Simulation summary

At the r²SCAN level, arsenic on the oxygen site in rutile stannic oxide (space group P42/mnm, #136) (dopant: As, 6.25%) shows a M_tot per cell of 1 μ_B and a highest spin magnetic moment among all atomic sites of 0.446 μ_B.

At the HSE12s level, Ti substituting for Pt in CoPt3 (space group Pm-3m) (1 in 24) (remark: doubtful) shows a M_tot per cell of 25.86 μ_B.

According to TM, selenium on the tellurium site in Ba2CuTeO6 (space group I4/mmm, #139) (1 in every 4 substituted) has a M_tot per cell of 3.955 μ_B and a highest spin magnetic moment among all atomic sites of 0.634 μ_B.

According to HISS, Si substituting for Co in L10 CoPt (space group P4/mmm) (1 in 16) (remark: doubtful) has a M_tot per cell of 37.61 μ_B.

According to GGA-PBEsol, a neutral Cd vacancy (site 2 of 5) in Cd5Zn2S6Se (space group R3m) (42-atom cell) (remark: doubtful: the moment doesn't fit the electron count, so bands are partly filled on this k-mesh) has a M_tot per cell of 0.630 μ_B and a highest spin magnetic moment among all atomic sites of 0.096 μ_B.

At the r2SCAN+D3(BJ)-ATM level, N substituting for O (site 1 of 4) in HfVSi2O7 (space group C2) (1 in 21) shows a M_tot per cell of 8 μ_B and a highest spin magnetic moment among all atomic sites of 2.214 μ_B.

At the GGA-PBEsol level, bismuth on the sulfur site (next to 1 Co and 3 Cr) in Cr4CoGaS8 (space group F-43m, #216) (1 in every 32 substituted) (remark: doubtful: the moment doesn't fit the electron count, so bands are partly filled on this k-mesh) shows a M_tot per cell of 50.78 μ_B and a highest spin magnetic moment among all atomic sites of 2.716 μ_B.

At the optB86b-vdW level, Sn substituting for In (site 2 of 2) in In3Al3B2N8 (space group Cmm2) (1 in 6) (remark: doubtful) shows a M_tot per cell of 0.498 μ_B and a highest spin magnetic moment among all atomic sites of 0.053 μ_B.

At the PBEsol+D3 level, fluorine on the oxygen site (site 1 of 2) in BaO2 (barium dioxide) (space group Cmce, #64) (1 in every 16 substituted) shows a M_tot per cell of 1 μ_B and a highest spin magnetic moment among all atomic sites of 0.332 μ_B.

According to GGA-PBEsol, Co substituting for Ge in MgGeAs2 (space group I-42d) (1 in 10) has a M_tot per cell of 1 μ_B and a highest spin magnetic moment among all atomic sites of 0.643 μ_B.

According to r2SCAN+rVV10, Sn substituting for Sc in Sc6MoO12 (space group R-3) (1 in 18) has a M_tot per cell of 1 μ_B and a highest spin magnetic moment among all atomic sites of 0.571 μ_B.

According to r²SCAN, W substituting for Si in ilmenite-type ZnSiO3 (space group R-3) (1 in 8) has a M_tot per cell of 2 μ_B.

At the TASK level, a neutral iodine vacancy defect (site 1 of 3) in Y2H2BrI3 (space group P3m1, #156) (calculated in a cell of 32 atoms) shows a M_tot per cell of 1.009 μ_B and a highest spin magnetic moment among all atomic sites of 0.165 μ_B.

At the LDA level, Ni substituting for Ge in alpha-quartz GeO2 (space group P3121) (1 in 9) shows a M_tot per cell of 4 μ_B and a highest spin magnetic moment among all atomic sites of 1.909 μ_B.

At the r²SCAN level, chlorine on the germanium site in B20 RuGe (space group P213, #198) (dopant: Cl, 25%) shows a M_tot per cell of 1 μ_B and a highest spin magnetic moment among all atomic sites of 0.286 μ_B.

According to GGA-PBEsol, a neutral As-on-In antisite (site 7 of 7) in In7GaAsSb7 (space group Cm) (48-atom cell) (remark: doubtful) has a M_tot per cell of 0.444 μ_B and a highest spin magnetic moment among all atomic sites of 0.053 μ_B.

According to PBEsol+SOC, a neutral oxygen vacancy defect (site 1 of 5) in ErAgW2O8 (space group C2/m, #12) (calculated in a cell of 24 atoms) (remark: doubtful) has a M_tot per cell of 5.682 μ_B, a highest spin magnetic moment among all atomic sites of 2.638 μ_B and a max. abs. orbital moment on a single atom of 3.176 μ_B.

At the optPBE-vdW level, a neutral In vacancy (site 4 of 5) in In5GaAs3Sb3 (space group P3m1) (36-atom cell) (remark: doubtful) shows a M_tot per cell of 0.358 μ_B and a highest spin magnetic moment among all atomic sites of 0.043 μ_B.

According to r²SCAN, indium on the strontium site in tetragonal strontium molybdate(VI) (1 in every 4 substituted) has a M_tot per cell of 1 μ_B and a highest spin magnetic moment among all atomic sites of 0.412 μ_B.

At the vdW-DF2 level, a neutral zinc vacancy defect (site 2 of 2) in Hg2Zn2Se3Te (space group R3m, #160) (calculated in a cell of 32 atoms) (remark: doubtful) shows a M_tot per cell of 0.219 μ_B and a highest spin magnetic moment among all atomic sites of 0.049 μ_B.

At the r²SCAN level, cobalt on the tungsten site in tetragonal tungstic oxide (space group P4/ncc, #130) (1 in every 8 substituted) shows a M_tot per cell of 3 μ_B and a highest spin magnetic moment among all atomic sites of 0.972 μ_B.

At the BLYP level, carbon on the oxygen site (site 1 of 4) in Sr3Sn2O7 (space group Cmcm, #63) (1 in every 14 substituted) shows a M_tot per cell of 2 μ_B and a highest spin magnetic moment among all atomic sites of 0.806 μ_B.

At the GGA-PBEsol level, strontium on the barium site in Ba2LaRuO6 (space group P-1, #2) (1 in every 6 substituted) (remark: not the ground state) shows a M_tot per cell of 9 μ_B and a highest spin magnetic moment among all atomic sites of 1.670 μ_B.

At the r²SCAN level, gold on the indium site in rhombohedral indium sesquioxide (dopant: Au, 6.25%) shows a M_tot per cell of 2 μ_B and a highest spin magnetic moment among all atomic sites of 0.886 μ_B.

According to r²SCAN, gold on the silicon site in chalcopyrite magnesium silicon arsenide (dopant: Au, 6.25%) (remark: doubtful: the moment doesn't fit the electron count, so bands are partly filled on this k-mesh) has a M_tot per cell of 0.500 μ_B and a highest spin magnetic moment among all atomic sites of 0.056 μ_B.

At the WC level, a neutral chlorine vacancy defect in K3ScCl6 (space group R-3, #148) (calculated in a cell of 30 atoms) shows a M_tot per cell of 1 μ_B and a highest spin magnetic moment among all atomic sites of 0.256 μ_B.

According to r²SCAN, P substituting for Se (site 3 of 4) in a sheet of VPtSe4 (6.25% P) has a M_tot per cell of 3 μ_B and a highest spin magnetic moment among all atomic sites of 1.225 μ_B.

At the GGA-PBEsol level, a neutral hydrogen interstitial in CsKPdH4 (space group I-4m2, #119) (calculated in a cell of 56 atoms) shows a M_tot per cell of 1 μ_B and a highest spin magnetic moment among all atomic sites of 0.166 μ_B.

At the r2SCAN+rVV10 level, a neutral Co vacancy (7-fold site) in V4Co5Sb5 (space group I-4) (28-atom cell) shows a M_tot per cell of 1 μ_B and a highest spin magnetic moment among all atomic sites of 1.065 μ_B.

According to HSE, a neutral manganese interstitial in Cs2MnCl6 (space group Fm-3m, #225) (calculated in a cell of 36 atoms) has a M_tot per cell of 19 μ_B and a highest spin magnetic moment among all atomic sites of 4.236 μ_B.

According to GGA-PBEsol, neutral antisite copper on the selenium sublattice (site 2 of 2) in YScCu2O2Se2 (space group P4mm, #99) (calculated in a cell of 32 atoms) (remark: doubtful: the moment doesn't fit the electron count, so bands are partly filled on this k-mesh) has a M_tot per cell of 0.555 μ_B and a highest spin magnetic moment among all atomic sites of 0.042 μ_B.

At the AM05 level, iridium on the cobalt site (8-fold site) in FeCo3Al2 (space group P4/mmm, #123) (1 in every 12 substituted) shows a M_tot per cell of 20.34 μ_B and a highest spin magnetic moment among all atomic sites of 2.767 μ_B.